First-principles data

| crystal | space group | theory | remark | result | experiment |
|---|---|---|---|---|---|
| Fm-3m Cu(100)/Pnma YAlO3(100) interface | - | r²SCAN+rVV10 with HSE06 band edges | this method failed a lab check: a barrier's change between two metals on one substrate | electron barrier 2.99 eV; hole barrier 4.37 eV | - |
| TiSe2/single-layer InSe junction | - | r²SCAN+rVV10 | - | unrelaxed work of separation 0.233 J/m²; spacing 3.40 Å; work function of the contact 5.51 eV; change of vacuum level on adding the sheet -0.124 eV | - |
| Sb/In2AsP(110) | - | DFT-r2SCAN | - | interface energy 0.562 J/m² | - |
| F-43m GaAs(110)/Fm-3m AgBr(110) interface, coincidence cell 2 | - | r²SCAN+rVV10 with HSE06 band edges | - | valence offset (film less substrate) 1.17 eV; conduction offset (film less substrate) 0.534 eV | - |
| TiTaC | Pnma | DFT-r2SCAN | - | shear modulus 140 GPa; Young's modulus 347 GPa | - |
| Ge0.9375Sn0.0625/Si0.53125Ge0.46875 heterojunction, pseudomorphic on Si0.75Ge0.25(001) | - | HSE06 with spin–orbit coupling | - | electron barrier from the first layer into the second -0.184 eV; hole barrier from the first layer into the second 0.703 eV; theoretical first layer's gap 0.401 eV; theoretical second layer's gap 0.920 eV | - |
| Pm-3m KMgF3(110)/Ima2 Sr2In2O5(100) interface | - | r²SCAN+rVV10 with HSE06 band edges | - | valence offset (film less substrate) -4.68 eV; conduction offset (film less substrate) 2.82 eV | - |
| Fm-3m SrSe(100) grown on I4/mcm KInTe2(211) | - | r²SCAN+rVV10 | - | work of separation 0.383 J/m²; shortest distance across 2.74 Å; interface dipole -0.595 eV | - |
| ErHf2Os3(110) slab | P4/mmm | DFT-r2SCAN | - | surface energy 2.60 J/m2 | - |
| Fm-3m CaF2(111) on P42/mnm TiO2(110) | - | r²SCAN+rVV10 with HSE06 band edges | - | valence offset (film less substrate) -2.18 eV; conduction offset (film less substrate) 3.93 eV | - |
| Fm-3m NaCl(100)/P4/nmm ThOSe(001) interface, coincidence cell 2 | - | r²SCAN+rVV10 with HSE06 band edges | - | valence offset (film less substrate) -1.41 eV; conduction offset (film less substrate) 3.97 eV | - |
| TaOs4Al3 | P4/mmm | DFT-r2SCAN | - | net moment 0.00 μB/atom | - |
| F-43m CdSe(110) on Fd-3m Gd2Ti2O7(110) | - | r²SCAN+rVV10 with HSE06 band edges | 4f levels left out | valence offset (film less substrate) 2.07 eV; conduction offset (film less substrate) -1.03 eV | - |
| Fm-3m PtIn2(111) grown on P63mc AlN(10-10) | - | r²SCAN+rVV10 | this method failed a lab check: work of separation | work of separation 1.34 J/m² | - |
| Fm-3m Pt(100) on Pm-3m CsCl(110) | - | r²SCAN+rVV10 | - | shortest distance across 2.51 Å; interface dipole 2.97 eV | - |
| C2/c Ba2ZnO3(010) on Imma Zn2SnO4(001) [spinel (100)] | - | r²SCAN+rVV10 with HSE06 band edges | - | valence offset (film less substrate) 0.827 eV; conduction offset (film less substrate) 2.48 eV | - |
| F-43m AlP(110)/P63mc AlN(11-20) interface | - | r²SCAN+rVV10 with HSE06 band edges | - | valence offset (film less substrate) 1.48 eV; conduction offset (film less substrate) -1.90 eV | - |
| Fm-3m Pt(110) grown on Fm-3m PtIn2(111) | - | r²SCAN+rVV10 | - | work of separation 3.48 J/m²; shortest distance across 2.60 Å; contact potential 1.16 eV | - |
| Fm-3m NbN(100) grown on Fm-3m LiF(100) | - | r²SCAN+rVV10 | this method failed a lab check: work of separation | work of separation 0.445 J/m² | - |
| Cmce LaOS(110) grown on Imma MgB7(001) | - | r²SCAN+rVV10 | - | work of separation 1.79 J/m²; shortest distance across 1.87 Å; interface dipole -1.52 eV | - |
| Pm-3m LaSn3(100)/Fm-3m NaF(100) interface, coincidence cell 2 | - | r²SCAN+rVV10 with HSE06 band edges | this method failed a lab check: a barrier's change between two metals on one substrate | electron barrier 2.29 eV; hole barrier 6.55 eV | - |
| Zr3ReOsSi2 | I41md | DFT-r2SCAN | - | strain at the best match to diamond(001) that keeps its symmetry 0.5 %; smallest cell that fits diamond(001) within 2% 13 Å²; strain at the best simple match to diamond(001) that keeps its symmetry 0.5 %; strain at the best simple match to diamond(001) 0.5 % | - |
| wurtzite ZnS | - | DFT-HSE06 | - | theoretical least direct gap 3.44 eV | band gap 3.91 eV (2H, 2 K, gap at Gamma) |
| P6/mmm TaB2(10-12)/Fm-3m CaS(100) interface | - | r²SCAN+rVV10 with HSE06 band edges | this method failed a lab check: a barrier's change between two metals on one substrate | electron barrier 0.613 eV; hole barrier 2.78 eV | - |